Calculated properties

[transition-state theory on rev-vdW-DF2//r2SCAN+rVV10] hydroxylated α-cristobalite SiO2(101) surface with a single-silanol density of 4.9 OH/nm², etch step (*O)3Si(OH) + HF(g) + NH3(g) → (*O)3SiF + H2O(g) + NH3(g) (HF replacing OH, with NH3 as the proton's relay), surface area of 1.63 nm² per cell (remark: r2SCAN+rVV10 missed its lab check on barriers; a higher saddle may lie on the way; other bonds change too; the products lie above the transition state; the saddle covers only a later part of the step): log10 of the first-order rate constant in s⁻¹ for reaction of the adsorbed reactant at 25 °C = -6.8, log10 of the first-order rate constant in s⁻¹ for reaction of the adsorbed reactant at 250 °C = 2.1, log10 of the first-order rate constant in s⁻¹ for reaction of the adsorbed reactant at 600 °C = 6.9
[transition-state theory on RPBE//r2SCAN+rVV10] (10-14) MgCl2, ligand transfer Cl* + Hdmae → dmae* + HCl (dmae = 2-dimethylaminoethoxide), which hands dmae to a top Mg atom (originally bonded to 5 Cl), surface area of 1.56 nm² per cell (remark: r2SCAN+rVV10 missed its lab check on barriers; a lower path may exist): log10 of the first-order rate constant in s⁻¹ for reaction of the adsorbed reactant at 150 °C = 0.9, log10 of the first-order rate constant in s⁻¹ for reaction of the adsorbed reactant at 250 °C = 3.1, log10 of the first-order rate constant in s⁻¹ for reaction of the adsorbed reactant at 350 °C = 4.7
[transition-state theory on r2SCAN+rVV10] (0001) surface of β-Si3N4 covered with NH2 (6.0 nm⁻²) and NH (6.0 nm⁻²), reaction N-H* + Y(MeCp)3 → N-Y(MeCp)2* + MeCpH (first ligand exchange), in-plane supercell area of 1.50 nm² (remark: this method missed its lab check on barriers): log10 of the first-order rate constant in s⁻¹ for barrier crossing from the adsorbed state at 100 °C = -9.2, log10 of the first-order rate constant in s⁻¹ for barrier crossing from the adsorbed state at 200 °C = -4.7, log10 of the first-order rate constant in s⁻¹ for barrier crossing from the adsorbed state at 300 °C = -1.7, log10 of the first-order rate constant in s⁻¹ for barrier crossing from the adsorbed state at 400 °C = 0.4
[transition-state theory on rev-vdW-DF2//r2SCAN+rVV10] clean Ge(111)-2×2 adatom surface, reaction Al(CH3)3(g) → Al(CH3)2* + CH3* (dissociative adsorption; Al(CH3)2 goes to the Ge rest atom and CH3 to the Ge adatom) at an adatom and the nearest rest atom (bare Ge and bare Ge), A = 1.66 nm² per surface cell (remark: r2SCAN+rVV10 missed its lab check on barriers): log₁₀ of the first-order rate constant for reaction from the adsorbed state, in s⁻¹, at 300 °C = 8.9, log₁₀ of the first-order rate constant for reaction from the adsorbed state, in s⁻¹, at 400 °C = 9.4, log₁₀ of the first-order rate constant for reaction from the adsorbed state, in s⁻¹, at 500 °C = 9.8
[transition-state theory on HSE06-D3(BJ)//r2SCAN+rVV10] OH-terminated α-Al2O3(0001) with a bridging-OH coverage of 15.3 per nm², reaction O-AlMe2* + N2O → O-AlMe(OMe)* + N2 (oxidant's insertion; following O-H* + AlMe3 → O-AlMe2* + CH4; the grafted Al is bonded to one O and one OH of the surface), A = 1.37 nm² per surface cell (remark: not checked against measurements): log₁₀ of the first-order rate constant for reaction from the adsorbed state, in s⁻¹, at 300 °C = -4.2, log₁₀ of the first-order rate constant for reaction from the adsorbed state, in s⁻¹, at 400 °C = -1.8
[transition-state theory on HSE06-D3(BJ)//r2SCAN+rVV10 with a ωB97M-V cluster correction] Si(110), with one H on each top Si atom, etch step (*Si)(*SiH)Si(OH)2 + H2O(g) + H2O(g) → (*Si)Si(OH)3 + *SiH2 + H2O(g) (H2O breaking the Si-Si chain bond, with a second H2O as the proton's relay; once the site has reacted with 1 H2O), 1.25 nm² cell (remark: r2SCAN+rVV10 missed its lab check on barriers): base-10 logarithm of the first-order rate constant in s⁻¹ for reaction of the adsorbed reactant at 25 °C = -20.6, base-10 logarithm of the first-order rate constant in s⁻¹ for reaction of the adsorbed reactant at 250 °C = -7.0, base-10 logarithm of the first-order rate constant in s⁻¹ for reaction of the adsorbed reactant at 600 °C = 0.2
[transition-state theory on HSE06-D3(BJ)//r2SCAN+rVV10] hydroxylated monoclinic HfO2(-111) surface bearing 2.3 terminal OH and 2.3 bridging OH per nm², reaction O-H* + GeI4 → O-GeI3* + HI (first ligand exchange), in-plane supercell area of 1.31 nm² (remark: r2SCAN+rVV10 missed its lab check on barriers; the products lie above the transition state; the saddle may be that of another motion): log10 of k in s⁻¹ for the step from an intermediate over the barrier at 100 °C = 8.2, log10 of k in s⁻¹ for the step from an intermediate over the barrier at 200 °C = 9.2, log10 of k in s⁻¹ for the step from an intermediate over the barrier at 300 °C = 9.8, log10 of k in s⁻¹ for the step from an intermediate over the barrier at 400 °C = 10.3
[transition-state theory on r2SCAN+rVV10] otherwise uncovered (110) surface of GaAs, reaction CH3* + H* → CH4(g) (recombinative desorption) at two bonded surface atoms (Ga-CH3 and Sb-H), A = 1.35 nm² per surface cell (remark: this method missed its lab check on barriers): log10 k (k in s⁻¹) at 400 °C = 4.0, log10 k (k in s⁻¹) at 550 °C = 5.6, log10 k (k in s⁻¹) at 700 °C = 6.7
[transition-state theory on rev-vdW-DF2//r2SCAN+rVV10] bare GaSb(110) surface, reaction Te (adatom) + Sb (top layer) → Te (top layer) + Sb (adatom) (an adatom's exchange into the top layer), A = 1.58 nm² per surface cell (remark: not checked against measurements): log10 k (k in s⁻¹) at 400 °C = 7.9, log10 k (k in s⁻¹) at 550 °C = 8.8, log10 k (k in s⁻¹) at 700 °C = 9.4
[transition-state theory on r2SCAN+rVV10] otherwise clean 1 ML Ge/Si(001)-(2×1), reaction Ge2H5* → GeH2* + GeH3* (decomposition of an adsorbed fragment; the group's GeH3 moves to a surface Ge atom that is three or more bonds from its site, and its Ge atom bonds to a surface Ge atom that is bonded to its site) at the two atoms of one dimer (Ge-Ge2H5 and Ge-H), A = 2.36 nm² per surface cell (remark: this method missed its lab check on barriers; a lower path may exist; other bonds change too; the reference surface relaxed to a lower form): log10 k (k in s⁻¹) at 400 °C = -3.3, log10 k (k in s⁻¹) at 600 °C = 0.7
[transition-state theory on r2SCAN+rVV10] bare InN(10-10) surface, reaction Ga(C2H5)3(g) → Ga(C2H5)2* + C2H5* (dissociative adsorption; Ga(C2H5)2 goes to the N atom and C2H5 to the In atom) at two bonded surface atoms (bare In and bare N), A = 1.61 nm² per surface cell (remark: this method missed its lab check on barriers): log₁₀ of the first-order rate constant for reaction from the adsorbed state, in s⁻¹, at 400 °C = 11.7, log₁₀ of the first-order rate constant for reaction from the adsorbed state, in s⁻¹, at 550 °C = 11.9, log₁₀ of the first-order rate constant for reaction from the adsorbed state, in s⁻¹, at 700 °C = 12.0
[transition-state theory on rev-vdW-DF2//r2SCAN+rVV10] a-InGaZnO4 surface with an areal OH density of 6.9 × 10¹⁴ cm⁻², reaction O-H* + AlEt3 → O-AlEt2* + C2H6 (first ligand exchange), in-plane supercell area of 1.16 nm² (remark: r2SCAN+rVV10 missed its lab check on barriers; one patch of a glass that a learned potential made): log10 of the first-order rate constant in s⁻¹ for barrier crossing from the adsorbed state at 100 °C = 9.1, log10 of the first-order rate constant in s⁻¹ for barrier crossing from the adsorbed state at 200 °C = 9.8, log10 of the first-order rate constant in s⁻¹ for barrier crossing from the adsorbed state at 300 °C = 10.3, log10 of the first-order rate constant in s⁻¹ for barrier crossing from the adsorbed state at 400 °C = 10.6
[transition-state theory on r2SCAN+rVV10] β-ZrF4(100) with one ZrF4 adunit, ligand transfer F* + AlCl3 → Cl* + AlFCl2, which hands Cl to the added Zr atom (originally bonded to 6 F), surface area of 1.54 nm² per cell (remark: this method missed its lab check on barriers; a lower path may exist; the products lie above the transition state): log10 of the first-order rate constant in s⁻¹ for reaction of the adsorbed reactant at 150 °C = 2.3, log10 of the first-order rate constant in s⁻¹ for reaction of the adsorbed reactant at 250 °C = 4.0, log10 of the first-order rate constant in s⁻¹ for reaction of the adsorbed reactant at 350 °C = 5.2
[transition-state theory on HSE06-D3(BJ)//r2SCAN+rVV10] hydroxylated rutile-SnO2(110) carrying 4.7 terminal OH nm⁻² and 4.7 bridging OH nm⁻², reaction O-H* + InCp → O-In* + CpH (first ligand exchange), A = 1.29 nm² per surface cell (remark: r2SCAN+rVV10 missed its lab check on barriers; a higher saddle may lie on the way; its electronic state is in doubt; sensitive to the slab's thickness; the path was followed in a higher electronic state): log₁₀ of the first-order rate constant for reaction from the adsorbed state, in s⁻¹, at 100 °C = 7.2, log₁₀ of the first-order rate constant for reaction from the adsorbed state, in s⁻¹, at 200 °C = 8.7, log₁₀ of the first-order rate constant for reaction from the adsorbed state, in s⁻¹, at 300 °C = 9.7, log₁₀ of the first-order rate constant for reaction from the adsorbed state, in s⁻¹, at 400 °C = 10.4
[transition-state theory on RPBE//r2SCAN+rVV10] H-terminated AlN(0001), reaction Ga(C2H5)3(g) + H* → Ga(C2H5)2* + C2H6(g) (exchange with a surface group; the molecule's C atom bonds to the surface group's H atom, and the rest of the molecule stays on the surface) at a surface Al atom, 75% H coverage of the top-layer atoms, lateral cell area 1.00 nm² (remark: not checked against measurements; a higher saddle may lie on the way; a lower path may exist; the saddle covers only a later part of the step): log10[k(1100 °C)/s⁻¹], starting from an intermediate = 6.3, log10[k(1350 °C)/s⁻¹], starting from an intermediate = 7.5, log10[k(1600 °C)/s⁻¹], starting from an intermediate = 8.3
[transition-state theory on RPBE//r2SCAN+rVV10] bare Co(0001) surface, reaction TaCl5 → TaCl4* + Cl* (dissociative adsorption), A = 0.84 nm² per surface cell (remark: r2SCAN+rVV10 missed its lab check on barriers): log₁₀ of the first-order rate constant for reaction from the adsorbed state, in s⁻¹, at 100 °C = 11.3, log₁₀ of the first-order rate constant for reaction from the adsorbed state, in s⁻¹, at 200 °C = 11.6, log₁₀ of the first-order rate constant for reaction from the adsorbed state, in s⁻¹, at 300 °C = 11.7, log₁₀ of the first-order rate constant for reaction from the adsorbed state, in s⁻¹, at 400 °C = 11.8